DFT results

Within PBEsol, Ti8MnFe5Pd2 [I4/mmm] is found to have a volume per atom of 13.2 Å^3/atom.

Within HSE06, tetragonal Ir4Ni5 [I4/mmm] is found to have a volume per atom of 12.1 Å^3/atom.

rhombohedral LiVSe2 [R3m] was studied in PET-OMAD-S+D3(BJ) (machine-learned potential), where its volume per atom equals 15.5 Å^3/atom.

trigonal Hf2NiCu3Ga2 [P3m1] was studied in r2SCAN, where its volume per atom equals 14.7 Å^3/atom.

Within r2SCAN, Ca3Ag6Sn4Si2 [C2/m] is found to have a volume per atom of 22.7 Å^3/atom.

Within r2SCAN, Pt4Co3NiGa4 [P-1] is found to have a volume per atom of 13.5 Å^3/atom.

Within PBEsol, Ti3Co2Cu [P-3m1] is found to have a volume per atom of 13.1 Å^3/atom.

Within r²SCAN+rVV10, orthorhombic CrSbS3 [Pnma] is found to have a volume per atom of 20.3 Å^3/atom.